DFT results

HgCu2GeSe2Te2 (Fmm2), neutral Ge-site vacancy (V_Ge), 32-atom cell, chemical potentials of the pure elements; MACE-MPA-0 (machine-learned potential); formation energy 1.46 eV
AlGa3In2As6 (Pmm2), neutral In antisite on the Ga site (In_Ga) (site 2 of 2), 48-atom cell, chemical potentials of the pure elements; PET-MAD-S 1.6 (machine-learned potential); formation energy 0.17 eV
Zn8SeTe7 (Cm), neutral Te-site vacancy (V_Te) (site 2 of 5), 32-atom cell, chemical potentials of the pure elements; r²SCAN; formation energy 3.32 eV
Bi3In3Zr10 (P-62m), neutral Zr-site vacancy (V_Zr) (8-fold site), 32-atom cell, chemical potentials of the pure elements; HSE (remark: doubtful: it includes the strain energy of another functional's geometry); formation energy 1.89 eV
SnGeTe3 (P-31m), neutral Sn antisite on the Ge site (Sn_Ge), 30-atom cell, chemical potentials of the pure elements; MS-PBEl (remark: doubtful: it includes the strain energy of another functional's geometry); formation energy 0.13 eV
Ga6PAs2Sb3 (Cm), neutral P-on-Sb antisite (site 1 of 3), 36-atom cell, from the pure elements; GGA-PBEsol; formation energy -0.43 eV
SnPd2BaSb (P4/nmm), neutral Ba-site vacancy (V_Ba), 30-atom cell, chemical potentials of the pure elements; PET-MAD-S 1.6 (machine-learned potential); formation energy 3.90 eV
Mn12Ge5 (R32), neutral Mn-site vacancy (V_Mn) (9-fold site), 34-atom host supercell, Mn-rich regime; r²SCAN+rVV10 (remark: doubtful: it includes the strain energy of another functional's geometry); formation energy 0.51 eV
Cr3Se4 (P-1), neutral Se-site vacancy (V_Se) (4-fold site), 28-atom host supercell, Cr-rich regime; HSE (remark: doubtful: it includes the strain energy of another functional's geometry); formation energy 0.08 eV
ZnAgY4 (P4/mmm), neutral Y-site vacancy (V_Y) (next to 4 Zn), 24-atom cell, chemical potentials of the pure elements; SOGGA (remark: doubtful: it includes the strain energy of another functional's geometry); formation energy 2.24 eV
AcOH (R-3m), neutral Ac-site vacancy (V_Ac), 24-atom cell, chemical potentials of the pure elements; PET-OMat-S (machine-learned potential); formation energy 10.77 eV
Ga4Ag8Sr (C2/m), neutral Ag-site vacancy (V_Ag) (14-fold site), 26-atom cell, chemical potentials of the pure elements; GGA-PBEsol; formation energy 0.67 eV